Calculated properties

formula & space group & system & method & remark & result \\
\hline
rhombohedral Al1 Ba2 O6 Ru1 & R$\bar{3}$m & neutral V$_{\mathrm{Al}}$ defect (site 1 of 2), periodic cell with 40 atoms & DFT-r2SCAN & not the ground state & net magnetic moment of the simulation cell (spin only) 9 μB; maximum site-projected spin moment 1.683 μB \\
stannite-type Cu$_2$HgSnSe$_4$ & - & Cl$_{\mathrm{Se}}$ defect, 1 of 16 replaced & DFT-r2SCAN & - & net magnetic moment of the simulation cell (spin only) 0.994 μB; maximum site-projected spin moment 0.146 μB \\
beta-KP$_2$SbSe$_6$ & - & neutral Se$_{\mathrm{Sb}}$ defect, periodic cell with 40 atoms & DFT-PBEsol & - & net magnetic moment of the simulation cell (spin only) 1 μB; maximum site-projected spin moment 0.224 μB \\
trigonal Al4 B1 Ga1 N6 & P3 & O$_{\mathrm{N}}$ defect (site 1 of 4), 1 of 18 replaced & DFT-r2SCAN & - & net magnetic moment of the simulation cell (spin only) 1 μB; maximum site-projected spin moment 0.157 μB \\
trigonal N6 Ta3 Ti1 W2 & P3m1 & P$_{\mathrm{N}}$ defect (site 4 of 6), P doping level: 16.7% & DFT-HSE06 & - & net magnetic moment of the simulation cell (spin only) 0.929 μB; maximum site-projected spin moment 0.530 μB \\
triclinic Ag3 Rb1 Te2 & P$\bar{1}$ & Co$_{\mathrm{Ag}}$ defect (next to 7 Ag and 3 Te), 1 of 18 replaced & DFT (LDA) & - & net magnetic moment of the simulation cell (spin only) 2.082 μB; maximum site-projected spin moment 1.708 μB \\
monoclinic Br2 Cl3 Tl5 & C2/m & O$_{\mathrm{Cl}}$ defect (6-fold site), O doping level: 11.1% & DFT-PBEsol & doubtful & net magnetic moment of the simulation cell (spin only) 0.500 μB; maximum site-projected spin moment 0.215 μB \\
LuGe2TaO8 & I-4 & neutral Ge vacancy (site 2 of 2), 24-atom cell & DFT (LDA) & - & net magnetic moment of the simulation cell (spin only) 4 μB; maximum site-projected spin moment 0.430 μB \\
monoclinic Ag1 F6 Fe1 K1 & C2 & neutral V$_{\mathrm{F}}$ defect (site 2 of 3), periodic cell with 27 atoms & DFT-PBEsol & - & net magnetic moment of the simulation cell (spin only) 13 μB; maximum site-projected spin moment 3.820 μB \\
monoclinic Ba1 Co1 O8 S2 & C2/m & neutral Co$_{\mathrm{i}}$ defect, periodic cell with 36 atoms & DFT-PBEsol & - & net magnetic moment of the simulation cell (spin only) 10 μB; maximum site-projected spin moment 2.280 μB \\
ZnSiO3 & Ibam & Bi substituting for Si, 1 in 8 & r2SCAN+rVV10 & - & net magnetic moment of the simulation cell (spin only) 1 μB; maximum site-projected spin moment 0.222 μB \\
Al2TeSe4 & I4/m & Cl substituting for Se, 1 in 16 & PBEsol+SOC & - & net magnetic moment of the simulation cell (spin only) 0.937 μB; maximum site-projected spin moment 0.315 μB; largest orbital moment magnitude on any atom 0.033 μB \\
Sr4RuGaO8 & Cmmm & neutral Sr vacancy (site 1 of 2), 28-atom cell & DFT-PBEsol & not the ground state & net magnetic moment of the simulation cell (spin only) 4 μB; maximum site-projected spin moment 1.039 μB \\
trigonal Al2 Ga1 In1 N4 & P3m1 & neutral V$_{\mathrm{In}}$ defect (site 2 of 2), periodic cell with 48 atoms & DFT-PBEsol & doubtful: the moment doesn't fit the electron count, so bands are partly filled on this k-mesh & net magnetic moment of the simulation cell (spin only) 2.88 μB; maximum site-projected spin moment 0.579 μB \\
trigonal Mo1 S3 Te1 V1 & P3m1 & Sb$_{\mathrm{Mo}}$ defect (3-fold site), 1 of 6 replaced & DFT-HSE06 & - & net magnetic moment of the simulation cell (spin only) 5.636 μB; maximum site-projected spin moment 1.373 μB \\
tetragonal Ga4 P3 Sb1 & I$\bar{4}$2m & neutral V$_{\mathrm{Sb}}$ defect, periodic cell with 32 atoms & AM05 & doubtful & net magnetic moment of the simulation cell (spin only) 0.912 μB \\
AgAlO2 & Pna21 & Li substituting for Al, 1 in 8 & DFT-r2SCAN & - & net magnetic moment of the simulation cell (spin only) 2 μB; maximum site-projected spin moment 0.244 μB \\
tau-manganese aluminum & - & Fe$_{\mathrm{Mn}}$ defect, 1 of 16 replaced & r2SCAN+rVV10 & doubtful: the k-mesh, or the interpolation on it, may be too coarse & net magnetic moment of the simulation cell (spin only) 42.46 μB \\
triclinic Ag1 Br2 Ga1 I2 & P1 & neutral V$_{\mathrm{Ag}}$ defect, periodic cell with 30 atoms & DFT (LDA) & doubtful & net magnetic moment of the simulation cell (spin only) 0.005 μB; maximum site-projected spin moment 0.001 μB \\
hexagonal bromide of Millon's base & - & Se$_{\mathrm{Br}}$ defect (6-fold site), 1 of 8 replaced & r2SCAN+rVV10 & - & net magnetic moment of the simulation cell (spin only) 1 μB; maximum site-projected spin moment 0.850 μB \\
triclinic Cr1 Mo1 O7 V1 & P$\bar{1}$ & Sn$_{\mathrm{Cr}}$ defect, 1 of 4 replaced & DFT-PBEsol & - & net magnetic moment of the simulation cell (spin only) 8 μB; maximum site-projected spin moment 2.195 μB \\
VPO4F & P-1 & neutral P vacancy, 28-atom cell & DFT-PBEsol & - & net magnetic moment of the simulation cell (spin only) 1 μB; maximum site-projected spin moment 0.157 μB \\
cubic Ba2 O6 Sn1 Ti1 & Fm$\bar{3}$m & N$_{\mathrm{O}}$ defect, 1 of 24 replaced & DFT-HSE06 & - & net magnetic moment of the simulation cell (spin only) 1 μB; maximum site-projected spin moment 0.721 μB \\
AlBiO$_4$ & Cmmm, orthorhombic & neutral antisite aluminum on the bismuth sublattice, 24-atom cell & mBJ & - & net magnetic moment of the simulation cell (spin only) 2 μB; maximum site-projected spin moment 0.782 μB \\
orthorhombic silver tricyanomethanide & Ima2 & B$_{\mathrm{C}}$ defect (site 3 of 3), 1 of 32 replaced & DFT-r2SCAN & - & net magnetic moment of the simulation cell (spin only) 1 μB; maximum site-projected spin moment 0.196 μB \\
trigonal Se6 Sn2 Zr1 & P$\bar{3}$m1 & Sb$_{\mathrm{Se}}$ defect (site 3 of 3), 1 of 24 replaced & DFT (LDA) & doubtful & net magnetic moment of the simulation cell (spin only) 0.000 μB; maximum site-projected spin moment 0.000 μB \\
monoclinic Cd2 Hg1 Mg3 S6 & Cm & neutral V$_{\mathrm{Mg}}$ defect (site 2 of 3), periodic cell with 36 atoms & DFT-PBEsol & doubtful: the moment doesn't fit the electron count, so bands are partly filled on this k-mesh & net magnetic moment of the simulation cell (spin only) 1.723 μB; maximum site-projected spin moment 0.213 μB \\
rhombohedral Ag1 I3 Tl2 & R$\bar{3}$ & Te$_{\mathrm{I}}$ defect (1-fold site), 1 of 18 replaced & DFT-r2SCAN & - & net magnetic moment of the simulation cell (spin only) 1 μB; maximum site-projected spin moment 0.390 μB \\
Mg2Cd2S3Se & Cm & neutral Mg vacancy (next to 3 S and 1 Se), 32-atom cell & DFT-r2SCAN & - & net magnetic moment of the simulation cell (spin only) 2 μB; maximum site-projected spin moment 0.387 μB \\
alpha-zinc phosphide & - & Co$_{\mathrm{Zn}}$ defect (site 2 of 3), 1 of 24 replaced & r2SCAN+rVV10 & - & net magnetic moment of the simulation cell (spin only) 3 μB; maximum site-projected spin moment 2.081 μB \\
Ba3NiO4 & R-3c & H substituting for O (next to 1 Ni), 1 in 16 & DFT-r2SCAN & - & net magnetic moment of the simulation cell (spin only) 7 μB; maximum site-projected spin moment 1.392 μB \\
trigonal Pt1 S6 Zr2 & P$\bar{3}$m1 & vanadium replacing Pt, 1 of 4 replaced & DFT-r2SCAN & - & net magnetic moment of the simulation cell (spin only) 1 μB; maximum site-projected spin moment 1.295 μB \\